Computed values

- amorphous HfO2 with 6.7 OH per nm², reaction [C4H10O3P]H* + Hf(OtBu)4 → [C4H10O3P]Hf(OtBu)3* + tBuOH (Hf(OtBu)4 = tetrakis(tert-butoxo)hafnium) at a full inhibitor layer of butylphosphonic acid (bound by BuPO3H2 + OH* → PC4H10O3* + H2O; 3.3 per nm²), 1.19 nm² cell: ωB97M-V//r2SCAN+rVV10 (remark: not checked against measurements; crowded by its periodic images; one patch of a glass that a learned potential made) activation barrier (from the adsorbed state) 1.15 eV
- geminal-silanol-terminated α-quartz SiO2(0001) (9.7 OH nm⁻²), etch step (*O)2SiF2 + H2(g) → (*O)SiHF2 + *OH (H2 breaking the Si-O back bond), supercell cross-section 1.44 nm²: rev-vdW-DF2//r2SCAN+rVV10 (remark: r2SCAN+rVV10 missed its lab check on barriers; a higher saddle may lie on the way; a lower path may exist) activation barrier (from the adsorbed state) 2.43 eV, transition-state energy (relative to the separated reactants) 2.35 eV, reverse barrier 1.36 eV
- pristine Mo(110), reaction MoOCl4 → MoOCl4* (between the inhibitors) at a full inhibitor layer of butanethiol (bound by BuSH → C4H9S* + ½ H2; 5.9 per nm²), simulation cell cross-section 1.54 nm²: optB88-vdW//r2SCAN+rVV10 (remark: not checked against measurements; the adsorbed precursor is ionized, so this holds only at about one per cell; the inhibitors move aside, over an unknown barrier; the top may be a constrained point on the way into the layer) activation barrier (from the adsorbed state) 2.37 eV
- H/Si(100)-(2×1) at one H per dimer atom, reaction GeH4 → GeH3* + H* (opening one of the surface's Si-Si bonds), simulation cell cross-section 1.18 nm²: HSE06-D3(BJ)//r2SCAN+rVV10 (remark: r2SCAN+rVV10 missed its lab check on barriers) activation barrier (from the adsorbed state) 2.30 eV, transition-state energy (relative to the separated reactants) 2.01 eV
- amorphous Si3N4 with 4.3 NH2 and 4.3 NH per nm², etch step (*N)3Si(NH2) + HF(g) → (*N)2SiF(NH2) + *NH (HF breaking the Si-N back bond, with a neighbouring group of the surface as the proton's relay), at the Si that starts bonded to N at 1.73, N at 1.73, N at 1.79 and N at 1.79 Å, whose 1.79 Å bond breaks, 1.16 nm² cell: rev-vdW-DF2//r2SCAN+rVV10 (remark: r2SCAN+rVV10 missed its lab check on barriers; a higher saddle may lie on the way; its edge-sharing tetrahedra may be unusually reactive; one patch of a glass that a learned potential made; one site of one small amorphous model; the surface is metastable, as it has a lower form) activation barrier (from the adsorbed state) 1.37 eV, transition-state energy (relative to the separated reactants) 0.40 eV, reverse barrier 2.30 eV
- adsorbate-free InP(110), etch step *In + *PH2 + HCl(g) → *In-Cl + PH3(g) (HCl turning PH2 into PH3; once the site has reacted with 2 HCl), 1.47 nm^2 surface supercell: r2SCAN+rVV10 (remark: not checked against measurements; a higher saddle may lie on the way; the barrier may be largely the molecule's release from another site; the reference surface relaxed to a lower form) activation barrier (from the adsorbed state) 0.67 eV, transition-state energy (relative to the separated reactants) -0.09 eV, reverse barrier (from the adsorbed products) 0.31 eV
- clean (100) surface of TiN, reaction C5H7O2* + H2 → Hacac + H* at a full inhibitor layer of acetylacetone (enol) (bound by Hacac → C5H7O2* + ½ H2; 3.4 per nm²), simulation cell cross-section 1.78 nm²: optB88-vdW//r2SCAN+rVV10 (remark: r2SCAN+rVV10 missed its lab check on layers' densities and losses) activation barrier (from the adsorbed state) 1.38 eV, transition-state energy (relative to the separated reactants) 1.18 eV, reaction energy (from the separated reactants to the adsorbed products) 1.17 eV, reaction energy (from the separated reactants to the separated products) 2.25 eV, desorption energy of the gaseous product 1.08 eV
- pristine W(110), reaction Mo(PhEt)2 → C16H19Mo* + H* (by C-H scission; Mo(PhEt)2 = bis(ethylbenzene)molybdenum) at a full inhibitor layer of (dimethylamino)trimethylsilane (bound by SiMe3(NMe2) → SiC5H14N* + ½ H2; 2.0 per nm²), less one molecule per cell,, simulation cell cross-section 1.48 nm²: r2SCAN+rVV10 (remark: not checked against measurements) activation barrier (from the adsorbed state) 0.06 eV
- amorphous Al2O3 with 7.2 OH per nm², reaction O-H* + Mo(NMe2)4 → O-Mo(NMe2)3* + HNMe2 (Mo(NMe2)4 = tetrakis(dimethylamido)molybdenum), 1.11 nm² cell: ωB97M-V//r2SCAN+rVV10 (remark: r2SCAN+rVV10 missed its lab check on barriers; a lower path may exist; a lower, reacted state exists; a structure isn't fully relaxed; one patch of a glass that a learned potential made; the slab has a lower form) activation barrier (from the adsorbed state) 0.52 eV
- otherwise H-passivated Si(001)-2×1 surface with rebonded SB steps, reaction CH3* + H* → CH4(g) (recombinative desorption) at the two atoms of the upper terrace's last dimer (Ge-CH3 and Ge-H), periodic surface cell, 4.73 nm²: HSE06-D3(BJ)//r2SCAN+rVV10 with a CCSD(T) cluster correction (remark: r2SCAN+rVV10 missed its lab check on barriers) activation barrier 2.62 eV, reverse barrier (from the adsorbed products) 1.68 eV
- AlN(10-10) surface terminated by one NH2 per top-layer Al and one H per top-layer N, reaction N-H* + AlBr3 → N-AlBr2* + HBr (first ligand exchange), periodic surface cell, 0.93 nm²: r2SCAN+rVV10 (remark: this method missed its lab check on barriers) activation barrier (from the adsorbed state) 0.53 eV, transition-state energy (relative to the separated reactants) -1.89 eV, reverse barrier (from the adsorbed products) 0.62 eV, overall barrier (largest rise from any state to a later one, desorption included) 1.44 eV
- otherwise H-covered 4H-SiC(0001) with bilayer steps, reaction GeH4(g) → GeH3* + H* (dissociative adsorption; GeH3 goes to the C atom and H to the Si atom) at an atom of a step's edge and the lower terrace's nearest (bare C and bare Si), 2.62 nm² cell: RPBE//r2SCAN+rVV10 (remark: r2SCAN+rVV10 missed its lab check on barriers; a barrierless path may exist; a lower path may exist) activation barrier (from the adsorbed state) 0.28 eV, transition-state energy (relative to the separated reactants) 0.42 eV, reverse barrier 2.70 eV, overall barrier (largest rise from any state to a later one) 0.42 eV
- hydrogenated amorphous silicon carbide (SiC:H) with 42% H (modelled as Si40C44H60), reaction Si-Si + NH3 → Si-NH2 + H-Si of one molecule with one Si-Si bond, at one 2.33 Å bond picked as typical, with the attacked Si bonded to 1 H, 1 C and 2 Si, and the leaving Si to 3 C and 1 Si at angles of 99°, 103° and 114° to the bond: PBE0-D3(BJ) on r2SCAN+rVV10 geometries (remark: barely checked against measurements; the glass is a bond-switching model; other bonds change too; probably about 0.2 eV too low, to judge by coupled cluster on molecules) activation barrier (from the molecule's lowest state beside the bond) 1.64 eV
- Ge(110) with a monolayer of H (one on each outermost Ge atom), etch step (*Ge)(*GeH)2GeH + HF(g) + H2O(g) → (*Ge)(*GeH)2GeF + H2(g) + H2O(g) (HF replacing H, with H2O as the proton's relay), supercell cross-section 1.36 nm²: rev-vdW-DF2//r2SCAN+rVV10 (remark: r2SCAN+rVV10 missed its lab check on barriers) activation barrier (from the adsorbed state) 1.35 eV, transition-state energy (relative to the separated reactants) 0.72 eV, reverse barrier (from the adsorbed products) 1.51 eV
- pseudomorphic Si0.75Ge0.25(001)-2×1 on the Si lattice (−1.0% strain), with co-adsorbed H on sites surrounding the reaction site, reaction Si2H6(g) → SiH3* + SiH3* (dissociative adsorption) at the two atoms of one dimer (bare Ge and bare Ge), periodic surface cell, 2.36 nm²: r2SCAN+rVV10 (remark: this method missed its lab check on barriers; one random arrangement of the alloy) activation barrier (from the adsorbed state) 0.36 eV, transition-state energy (relative to the separated reactants) -0.07 eV, reverse barrier 2.14 eV, overall barrier (largest rise from any state to a later one) 0.36 eV
- amorphous TiO2 with 4.1 OH/nm², reaction O-H* + Mo(MeCp)(CO)2(NO) → O-Mo(CO)2(NO)* + MeCpH (Mo(MeCp)(CO)2(NO) = dicarbonyl(methylcyclopentadienyl)(nitrosyl)molybdenum), simulation cell cross-section 1.46 nm²: r2SCAN+rVV10 (remark: this method missed its lab check on barriers; one patch of a glass that a learned potential made) activation barrier (from the adsorbed state) 1.09 eV, transition-state energy (relative to the separated reactants) 0.08 eV
- pristine Cu(110) surface, etch step CH3Cl(g) → CH3 (on 2 Cu) + Cl (on 2 Cu) (CH3Cl breaking its C-Cl bond), 1.08 nm^2 surface supercell: r2SCAN+rVV10 (remark: not checked against measurements; a structure isn't fully relaxed) activation barrier (from the adsorbed state) 0.66 eV, transition-state energy (relative to the separated reactants) 0.05 eV, reverse barrier 2.27 eV, overall barrier (largest rise from any state to a later one) 0.66 eV
- (01-12) surface of α-AlF3 at its pentacoordinate site, ligand transfer F* + HCOOH → HCOO* + HF, which hands HCOO to a top Al atom (originally bonded to 5 F), 1.92 nm^2 surface supercell: ωB97M-V//r2SCAN+rVV10 (remark: r2SCAN+rVV10 missed its lab check on barriers; a lower path may exist) activation barrier (from the adsorbed state) 1.74 eV, transition-state energy (relative to the separated reactants) -0.35 eV, reverse barrier (from the adsorbed products) 1.69 eV
- YF3(010), ligand transfer F* + SiCl2(CH3)2 → Cl* + SiFCl(CH3)2, which hands Cl to a top Y atom (originally bonded to 8 F), 1.66 nm^2 surface supercell: rev-vdW-DF2//r2SCAN+rVV10 (remark: r2SCAN+rVV10 missed its lab check on barriers; a higher saddle may lie on the way; the saddle covers only a later part of the step) activation barrier (from the adsorbed state) 0.62 eV, transition-state energy (relative to the separated reactants) 0.16 eV, overall barrier (largest rise from any state to a later one, desorption included) 0.62 eV